{"compound": "Zr2Zn3Ga3", "space_group": "Pmmm", "method": "r2SCAN", "Zr 4d electron count per atom (filled states)": 3.7, "centre of gravity of the occupied Zr 4d states with respect to the Fermi energy [eV]": -2.20, "Zn 3d electron count per atom (filled states)": 9.9, "centre of gravity of the occupied Zn 3d states with respect to the Fermi energy [eV]": -7.52, "Ga 4s electron count per atom (filled states)": 1.2, "centre of gravity of the occupied Ga 4s states with respect to the Fermi energy [eV]": -6.71}
{"compound": "NiPt3Al", "space_group": "Cmcm", "method": "r2SCAN", "site-projected magnetic moment of Ni [μ_B]": 0.87}